Simulation summary

SrRuFeO6 (strontium ruthenium iron oxide) [P312, no. 149]; r2SCAN (remark: doubtful: the gap is so narrow that the bands may be inverted); electron effective mass m* 2.87 mₑ